DFT results

Vanadium incorporated on the Hf sublattice in m-hafnium dioxide (overall spin moment 0 μB when the defect charge is +1, 1 μB when it is 0) was studied in HISS, where its mass-weighted displacement ΔQ between the charge states (+1/0) equals 3.28 amu^½ Å and its largest displacement of an atom between the charge states (+1/0) equals 0.30 Å.